When InGaSSe (space group P3m1) is calculated with LDA, the direction-averaged hole mass m_h (harmonic mean) is 0.194 m₀.

When the PdNiGe2(100) surface (space group Pmn21) (d_slab = 3.6 Å) is calculated with RPBE, the electron work function is 4.72 eV.

When NiCoIrSi6 (space group Imm2) is calculated with MACE-MPA-0 (machine-learned potential), the mean atomic volume is 14.0 Å3/atom.

When the Fe3Ge2(11-20) surface (space group P-6m2) (d_slab = 5.9 Å) is calculated with PBEsol, the electron work function is 4.79 eV.